According to HSE06, MgZnSbN3 in Cm (1 + 1 superlattice) has a mean distance from Zn to its 4 nearest neighbours of 2.076 Å and a mean distance from Mg to its 4 nearest neighbours of 2.084 Å.